Compound, Space group, Case, Method, Remark, Result
wurtzite BeO, P6_3mc, copper in an interstitial position (Cu_i), r²SCAN with HSE06 band edges, a lower state may be missing; the carriers may be the host's own; a charge may not be stable; a further charge may be stable, highest stable charge q 3 e
yttrium aluminum garnet (Y3Al5O12), -, lanthanum atom occupying an yttrium lattice site (La_Y), r²SCAN with HSE06 band edges, a charge may not be stable, highest stable charge q 0.00 e
monoclinic ZrO2, -, gold in an interstitial position (Au_i), HSE06 hybrid DFT, a further charge may be stable; a lower state may be missing; the carriers may be the host's own; this method missed its lab check, highest stable charge q 3 e
monoclinic HfO2, P2_1/c, barium atom occupying a hafnium lattice site (Ba_Hf), DD-RSH-CAM, a charge may not be stable, highest stable charge q 4 e
B-Nb2O5, C2/c, tin atom occupying a niobium lattice site (Sn_Nb), HSE06 hybrid DFT, the carriers may be the host's own; a charge may not be stable; not checked against measurements, highest stable charge q 1 e
α-quartz SiO2, -, hydrogen in an interstitial position (H_i), HSE06 hybrid DFT, -, highest stable charge q 1 e; lowest thermodynamically stable charge state -1 e
3C-SiC, F-43m, Te on C's site, HSE06 hybrid DFT, a further charge may be stable, highest stable charge q 2 e; lowest thermodynamically stable charge state 0.00 e
wurtzite AlN, P6_3mc, zirconium atom occupying an aluminum lattice site (Zr_Al), r²SCAN with HSE06 band edges, this method missed its lab check, highest stable charge q 1 e; lowest thermodynamically stable charge state -1 e
cubic Sc2O3, Ia-3, boron in an interstitial position (B_i), HSE06 hybrid DFT, a lower state may be missing; this method missed its lab check, highest stable charge q 3 e; lowest thermodynamically stable charge state -1 e
triclinic ordered Hf0.5Zr0.5O2, P-1, "aluminum in an interstitial position (Al_i), an ordered alloy", r²SCAN with HSE06 band edges, a lower state may be missing; a further charge may be stable, highest stable charge q 3 e; lowest thermodynamically stable charge state 1 e
rock salt MgO, -, chlorine atom occupying an oxygen lattice site (Cl_O), HSE06 hybrid DFT, a further charge may be stable; this method missed its lab check, highest stable charge q 1 e; lowest thermodynamically stable charge state 0.00 e
CuAu-I Ga0.5Al0.5As, -, "silver in an interstitial position (Ag_i), an ordered alloy", r²SCAN with HSE06 band edges, a lower state may be missing, highest stable charge q 1 e
ZB InP, -, fluorine in an interstitial position (F_i), DD-RSH-CAM, a lower state may be missing; this method missed its lab check, highest stable charge q 1 e; lowest thermodynamically stable charge state -1 e
diamond-cubic Ge, Fd-3m, substitutional bismuth (Bi_Ge), HSE06 hybrid DFT, this method missed its lab check, highest stable charge q 1 e; lowest thermodynamically stable charge state 0.00 e
zinc blende AlAs, F-43m, tungsten in an interstitial position (W_i), r²SCAN with HSE06 band edges, a lower state may be missing; a charge may not be stable, highest stable charge q 3 e
zinc blende ZnSe, -, nickel in an interstitial position (Ni_i), HSE06 hybrid DFT, a lower state may be missing; a further charge may be stable; a charge may not be stable; this method missed its lab check, highest stable charge q 2 e
cubic ordered InAs0.25P0.75, P-43m, "chlorine atom occupying a phosphorus lattice site (Cl_P), an ordered alloy", HSE06 hybrid DFT, a further charge may be stable, highest stable charge q 2 e; lowest thermodynamically stable charge state 0.00 e
Cl adsorbed on free-standing single-layer GaSe, -, -, HSE06 hybrid DFT, -, highest accessible stable charge state q 1 e; minimum stable charge state -1 e
zinc blende GaSb, F-43m, hydrogen in an interstitial position (H_i), r²SCAN+rVV10 with HSE06 band edges, -, highest stable charge q 1 e; lowest thermodynamically stable charge state -1 e
2H-WS2, P63/mmc, Sc on W's site, DD-RSH-CAM, this method missed its lab check, highest stable charge q 0.00 e; lowest thermodynamically stable charge state -2 e
rutile MgF2, -, phosphorus in an interstitial position (P_i), r²SCAN with HSE06 band edges, a lower state may be missing, highest stable charge q 5 e; lowest thermodynamically stable charge state -3 e
FeSi-type RuSi, P2_13, chlorine atom occupying a silicon lattice site (Cl_Si), DD-RSH-CAM, a further charge may be stable; this method missed its lab check, highest stable charge q 1 e; lowest thermodynamically stable charge state 0.00 e
AlSb, F-43m, interstitial Ta, r²SCAN+rVV10 with HSE06 band edges, a lower state may be missing, highest stable charge q 2 e; lowest thermodynamically stable charge state -1 e
cubic BAs, F-43m, silicon in an interstitial position (Si_i), r²SCAN with HSE06 band edges, a lower state may be missing, highest stable charge q 2 e; lowest thermodynamically stable charge state -1 e